DFT results

Within phonons alone in r2SCAN, at 300 K, Lu2PbC (P6_3/mmc) is found to have an electron λ_mfp(300 K) of 5.9 nm.

SrCaN (R3m) was studied in phonons alone in PBEsol, at 300 K, where its electron λ_mfp(300 K) equals 31.7 nm.

Within phonons alone in PBEsol, at 300 K, rock salt lanthanum bismuthide is found to have an electron λ_mfp(300 K) of 27.0 nm.

TiMoNi6 (P-6m2) was studied in phonons alone in PBEsol, at 300 K, where its electron λ_mfp(300 K) equals 9.2 nm.